First-principles data

a-SiO2 between two Mo(110) contacts (1.8 extra O/nm²), Mo atom (bonded to 1 F at 2.14 Å, 1 O at 2.22 Å and 8 Mo at 2.65 to 3.17 Å; bonded to the added F; in the electrode's outer plane) at interstitial F (1.7 Å into the amorphous SiO2 from the electrode's outer plane) in a stack
functional: LAK ΔSCF on r²SCAN geometries
remark: atoms' shifts narrowly missed their lab check; one small model of the interface; the stack has a lower, rebuilt form
Mo 3d core-level shift relative to the same atom in the defect-free structure: 0.25 eV

Hf0.5Zr0.5O2-on-SiO2 dielectric stack on the (001) surface of silicon, O atom (bonded to 2 Si at 1.64 to 1.67 Å with an angle of 141°; 3.4 Å from the defect's centre; 1.0 Å into the amorphous SiO2 from the Si/SiO2 interface at the channel's upper face) at a Si dangling bond (backed by three Si) (charge 0; spin moment 1 μB; 0.6 Å into the Si from the Si/SiO2 interface at the channel's upper face) in a stack
functional: HSE06 ΔSCF
remark: atoms' shifts narrowly missed their lab check; one small model of the interface; the mean of any spin-split line
O 1s CLS vs. the average BE in the interior of the defect-free a-SiO2 layer atop the channel: -0.68 eV

wurtzite BeO (P63mc), F on O's site, net spin 1 μB at charge -2 and 0 μB at charge -3, in a metastable form at charge -2
functional: HISS
remark: it has rearranged away from the named sites; one charge is never the lowest (negative U)
ΔQ in the one-dimensional configuration coordinate diagram (-2/-3): 4.69 amu^½ Å
maximum ionic displacement between the -2 and -3 charge states: 0.85 Å

monoclinic HfO2, complex formed by a Sr substitutional on Hf and a Ta substitutional on Hf, charge -2, spin 1/2, about C1 symmetry, nucleus: O with 1 Ta at 2.04 Å and 2 Hf at 2.06 to 2.12 Å, 2.04 Å from the atom with the most spin
functional: HSE06
isotropic ¹⁷O hyperfine constant A_iso: 3.72 MHz
uniaxial hyperfine constant b of the oxygen-17 nucleus (A∥ = a + 2b): -3.47 MHz
Voronoi spin population of the atom: 0.038 electrons
spin-up minus spin-down p occupation in the atom's PAW sphere: 0.004 electrons

the reaction Cu(Cp)* + H* → Cu* + CpH* on Al/Cu-terminated η2-CuAl(001) (axes b < c < a)
functional: harmonic transition-state theory on rev-vdW-DF2
remark: this method missed its lab check on barriers; the saddle is only one stage's, and another may be higher; DFT didn't follow the whole path
log10 of the site-normalized forward rate constant in s⁻¹ at unit coverages, 200 °C: -1.6
log10 of the site-normalized forward rate constant in s⁻¹ at unit coverages, 300 °C: 0.6
log10 of the site-normalized forward rate constant in s⁻¹ at unit coverages, 400 °C: 2.1
log10(k_rev/s⁻¹) at 300 °C, per site at unit coverages: 2.1

the reaction RuH2* + H* → RuH* + H2* on Al/Ru-terminated RuAl(110)
functional: rev-vdW-DF2
remark: this method puts whole depositions too far uphill
Δ_rE for separately adsorbed species: 0.32 eV

luzonite Ga3AlAs4 (P-43m), Rh on Al's site, an ordered alloy
functional: DD-RSH-CAM
remark: less sure for a partly filled d or f shell; a charge may not be stable; a lower state may be missing
E(+2/+1) - E_VBM: 0.09 eV
E_CBM - E(+2/+1): 1.80 eV

elementary step BH2OC(CH3)(CHC(CH3)(O))* → BHOC(CH3)(CHC(CH3)(O))* + H* over the Ru(10-11) slab
functional: r²SCAN+rVV10//rev-vdW-DF2
remark: the same calculation in rev-vdW-DF2 missed its lab check; a lower, chelated state may have been missed; further bonds break past the saddle; the top lies below the separated reactants or products
forward barrier E_a,fwd, referenced to the adsorbed reactant: -0.05 eV

amorphous In-Zn oxide (In:Zn = 2:1), O atom (of a hydroxyl; neighbours Zn at 2.11 Å (which has 4 O), In at 2.35 Å (6 O), In at 2.44 Å (6 O); H at 0.972 Å; 0.97 Å from the defect) at interstitial H (charge +1; as a hydroxyl; nearest metals Zn at 2.4 Å, In at 2.8 Å, In at 2.8 Å, In at 2.9 Å and In at 3.2 Å), 1 eV broadening, energy scale calibrated to ZnO's measured peak
functional: r²SCAN with half a core hole
remark: not checked against measurements; a learned potential made the glass
peak absorption cross section at the oxygen K edge (1st peak out of 2): 1.28 Mb
O K-edge absorption cross section at the 2nd of 2 peaks: 0.97 Mb

unsupported 5-cation-layer ZrO2 (111) slab cleaved from the centrosymmetric orthorhombic Pbcn phase, hkl in the 5.0 × 5.6 × 5.2 Å cell setting, 2 H2O/48 Å² adsorbed on each face
functional: PBEsol on r²SCAN+rVV10 geometries
remark: the same calculation in r2SCAN+rVV10 missed its lab check; the Pbcn crystal isn't quite a minimum; the bare film is only metastable; it may have no barrier to the lower form; only metastable
mean H2O uptake energy per molecule, relative to the adsorbate-free film (negative if downhill): -1.631 eV

Ge4SeS3 (P-1, no. 2), Re substitutional on Ge, ordered alloy, 2i site coordinated by 2 S and 1 Se, mean distance 2.48 Å
functional: r²SCAN+rVV10
remark: the spin is unsure
unpaired-electron count n_unp at a net charge of +1: 2
unpaired-electron count n_unp at a net charge of 0: 1
unpaired-electron count n_unp at a net charge of -1: 0.0
Re local moment for q = +1 (PAW sphere): 1.40 μB
Re local moment for q = 0 (PAW sphere): 0.79 μB

SF6 on wurtzite ZnO(0001) hydroxylated with 5.6 bridging OH per square nanometre, molecularly adsorbed at 0.92 per nm²
functional: ωB97M-V//r²SCAN+rVV10
remark: not checked against measurements; the slab has an unscreened polarization field
E_ads (negative for stable adsorption): -0.31 eV

indium zinc oxide (amorphous, 1 In per 5 Zn), O atom (bonded to 4 Zn; 2.69 Å from the defect) at interstitial H (charge +1; as a hydroxyl; nearest metals Zn at 2.4 Å, Zn at 2.5 Å, Zn at 2.5 Å, Zn at 2.6 Å and Zn at 2.6 Å)
functional: r2SCAN
remark: not checked against measurements; a learned potential made the glass; includes a lasting rearrangement of the glass; without the cell's charged background, about 0.2 eV higher per unit of positive charge; with the core hole its sign may differ
initial-state chemical shift of the O 1s binding energy from its mean in the defect-free film: -0.47 eV
initial-state O 1s core-level binding energy shift relative to the same atom in the defect-free structure: 0.15 eV

clean Si0.5Ge0.5(100)-p(2×2) with buckled dimers, C atom (in CH3AlCl; bonded to 3 H and Al) of reacted AlMe2Cl (split into CH3AlCl (on Ge and Si) and CH3 (on Si)), θ = 0.82 nm⁻²
functional: PBEsol ΔSCF on r²SCAN+rVV10 geometries
remark: its lab check passed, but had no case like this; one random arrangement of the alloy; other products may be lower
BE(C 1s) relative to E_vac of the surface prior to adsorption (single-line experimental calibration): 288.84 eV

Ni2Al3 (P-3m1, no. 164), vacancy-mediated W diffusion, replacing nickel, with a nickel-site vacancy as its partner
functional: r2SCAN
Bader charge on W at the saddle point: -3.22 e
μ(W) at the transition state: 0 μB
defect relaxation volume in the saddle-point configuration: 11.8 Å³
minimum W-Al distance at the transition state: 2.52 Å
minimum W-Ni distance at the transition state: 2.77 Å

amorphous SiO2 with 4.1 OH per nm², band of the O-H stretch of OH bonded to Si (2 modes per cell) at the reacting site before the step O-H* + SiMe3(OMe) → O-SiMe2(OMe)* + CH4, 1.5 nm² cell
functional: PBEsol
remark: not checked against measurements; one small patch, and a learned potential made the glass; rough, from few k-points
in-plane IR intensity per cell (x + y): 110 km/mol

hydroxylated α-Al2O3(0001) surface with 15.3 bridging OH groups per nm², band of the antisymmetric deformation of CH3 bonded to Si (mixed with the antisymmetric deformation of CH3 bonded to N; 4 modes per cell) at the reacting site before the step O-H* + O-SiMe2(NMe2)* → (O)2SiMe2* + HNMe2 (earlier: SiMe2(NMe2)2 binds at O-H and loses NMe2 as HNMe2), 1.4 nm² per periodic cell
functional: PBEsol
remark: not checked against measurements; rough, from few k-points
in-plane IR intensity per cell (x + y): 13 km/mol

indium zinc oxide (amorphous, 5 In per 1 Zn), O atom (neighbours Zn at 1.85 Å (which has 4 O), In at 2.04 Å (5 O), In at 2.04 Å (6 O)), pristine, quenched model 4, 1 eV broadening, energies calibrated against the measured ZnO peak
functional: LAK with a full core hole on r²SCAN geometries
remark: such values missed their lab check; a learned potential made the glass
O K-edge absorption threshold (taken at a cross-section of 0.25 Mb): 531.58 eV
centroid energy of the O K-edge absorption spectrum between 528 and 548 eV: 538.53 eV
O K-edge NEXAFS peak position (1st of 3): 533.8 eV
E_peak (O K-edge XAS, 2nd of 3 peaks): 535.2 eV
energy position of peak 3 of 3 in the O K-edge absorption spectrum: 539.1 eV

the aqueous oxidation of the Si-Si bond of SiF3-SiH2BH3⁻ (a cluster model of boron-doped silicon) by HO2⁻, 3 further explicit waters, etchant at 1 mol/L, multistep oxidation
functional: ωB97M-V/SMD//B3LYP-D4
remark: this method missed its lab check; no saddle was found, so a constrained structure stands in for it; continuum solvation is poor at so high a charge
ΔE‡_el (separated reactants → TS1, Si-O bond formation): -22.4 kJ/mol

wurtzite GaN (P63mc, no. 186), Tc substitutional on Ga, charge +2, spin 1, about C3v symmetry, nucleus: N with 1 Tc at 1.90 Å and 3 Ga at 2.02 to 2.04 Å, 1.9 Å from the atom with the most spin, mean of 3 alike
functional: HSE06
¹⁴N HFC principal value A_ii (lowest in magnitude): -0.29 MHz
principal component of A(¹⁴N) with the second-largest magnitude: 0.66 MHz
largest-magnitude principal component of the nitrogen-14 hyperfine interaction: -4.29 MHz
core-polarization correction to the ¹⁴N Fermi-contact hyperfine coupling: -1.31 MHz

IrO2 (P42/mnm, no. 136), He bound to the O vacancy, He adjacent to 5 O and 2 Ir
functional: r2SCAN
energy quantum of the softest of the three localised helium vibrations with the host held fixed: 42 meV
energy quantum of the second-highest of the three localised helium vibrations with the host held fixed: 69 meV
highest of the three localised-mode energies of helium (frozen host): 101 meV

gaseous acnac, name: the neutral radical of the 4-methylamino-3-penten-2-onato ligand
functional: G0W0@ωB97X-D3(BJ)//ωB97X-D3(BJ)
remark: not checked against measurements
electron binding energy of occupied level 7, numbered downward from the highest with degenerate levels taken together: 11.8 eV
electron binding energy of occupied level 8, numbered downward from the highest with degenerate levels taken together: 12.7 eV
electron binding energy of occupied level 9, numbered downward from the highest with degenerate levels taken together: 13.2 eV
electron binding energy of occupied level 10, numbered downward from the highest with degenerate levels taken together: 13.8 eV
electron binding energy of occupied level 11, numbered downward from the highest with degenerate levels taken together: 14.2 eV
electron binding energy of occupied level 12, numbered downward from the highest with degenerate levels taken together: 14.3 eV

gas-phase formation of SnCl4 and CH4 from Sn(CH3)Cl3 and HCl by protonolysis
functional: ωB97X-D3(BJ)
change in entropy from reactants to products at 298 K and 1 bar: -22.9 J/(mol K)
ΔZPE_rxn: 7.4 kJ/mol

amorphous InGaZnO_x (In/Ga/Zn molar ratio 1/3/2), O atom (bonded to 1 In and 2 Ga at 1.85 to 2.17 Å), quenched, defect-free, sample ID 6
functional: LAK on r²SCAN geometries
remark: such values missed their lab check; a learned potential made the glass
oxygen-17 quadrupolar coupling C_Q: 4.62 MHz

amorphous InGaZnO_x (In/Ga/Zn molar ratio 3/1/1), O atom (bonded to 2 In and 1 Ga; 2.57 Å from the defect) at interstitial H (charge -1; as H on metal; nearest metals In at 1.9 Å, In at 2.0 Å, Zn at 2.7 Å, Ga at 2.9 Å and In at 3.4 Å)
functional: HSE06 on r²SCAN geometries
remark: such values missed their lab check; a learned potential made the glass; usually not the lowest form at this charge; the sign means little, as η is near 1
oxygen-17 quadrupolar coupling C_Q: -5.41 MHz

Zn-O bond cleavage in Zn(OH)(H2O)2-OZn(OH)(H2O)2 (a cluster model for In, Ga, Zn or Sn oxides such as IGZO or ITO) by aqueous HBr, route starting with metal binding of the new group, in 1 M pre-associated etchant with 3 extra explicit solvent waters
functional: ωB97M-V/SMD//B3LYP-D4
remark: this method missed its lab check; includes the metal's uptake of water; the metal may hold too few waters; forms with a further bridge, which can be much lower, were left out
ΔG‡(TS1) vs. separated reactants (Zn–Br formation, 25 °C): -57.4 kJ/mol

the gas-phase protolysis MoO2(OH)Cl + H2O → MoO2(OH)2 + HCl
functional: PW6B95-D3(BJ)//ωB97X-D3(BJ)
remark: the same calculation in ωB97M-V missed its lab check on activation energies
activation enthalpy at 298 K relative to the separated reactants on the singlet surface: 46.1 kJ/mol

aqueous [Pd(SO4)2(H2O)2]²⁻, square planar, singlet, ligand bound by 2 sulfuryl O; ligand, in any protonation state: sulfate
functional: ωB97M-V/SMD//B3LYP-D4 with no outer waters
Pd IAO atomic charge: 0.99 e
mean intrinsic atomic orbital (IAO) charge per SO4 ligand: -1.59 e
IAO group charge averaged over the water ligands: 0.09 e
max q_IAO(H): 0.436 e

zinc-blende GaAs (F-43m), Ru on Ga's site, in its lowest form at each charge
functional: HSE06
thermodynamic transition level ε(+1/0) relative to the valence band maximum at a hydrostatic volumetric strain of -1.5%: 0.662 eV
thermodynamic transition level ε(+1/0) relative to the valence band maximum at a hydrostatic volumetric strain of +1.5%: 0.669 eV
(+1/0) transition level above the valence band maximum under -2% biaxial (001) in-plane strain, for the lowest-energy orientation: 0.490 eV
(+1/0) transition level above the valence band maximum under +2% biaxial (001) in-plane strain, for the lowest-energy orientation: 0.467 eV
thermodynamic transition level (+1/0) relative to the valence band maximum, uniaxial stress along [110] giving -1% strain, energetically preferred orientation: 0.588 eV
thermodynamic transition level (+1/0) relative to the valence band maximum, uniaxial stress along [110] giving +1% strain, energetically preferred orientation: 0.583 eV

amorphous In-Ga-Zn oxide (In:Ga:Zn = 1:2:1), O atom (bonded to 2 In and 2 Ga; to 2 In and 1 Ga without the defect; 2.80 Å from the defect) at an O vacancy holding two H (charge 0; as two H on metals; the missing O was bonded to 2 Ga and 1 Zn; nearest metals Ga at 1.7 Å, Zn at 2.6 Å, Ga at 2.6 Å, Ga at 3.1 Å and Ga at 3.1 Å)
functional: r2SCAN
remark: such values missed their lab check; a learned potential made the glass; includes a lasting rearrangement of the glass
oxygen-17 quadrupolar coupling C_Q: 2.61 MHz
asymmetry parameter η of the electric field gradient tensor: 0.51

a free-standing (001) film of 10 cation layers cut from rutile (P42/mnm) TiO2, 2×2 cell, with 3 × (O added as a peroxide) on each face per 84 Å² cell
functional: r²SCAN+rVV10
remark: not checked against measurements; these methods wrongly put other TiO2 phases below rutile
energy with respect to bulk rutile (P42/mnm) and gas-phase O2 at 0 K: 481.3 meV per cation

interstitial Co in amorphous Sc2O3, q = +3, midgap Fermi level, mean over the most stable site in each supercell
functional: r²SCAN+rVV10 on r²SCAN geometries
remark: not checked against measurements; a learned potential made the glass
dissolution energy relative to bulk Co: 1.56 eV
solution energy with a gas-phase Co atom as reference: -3.33 eV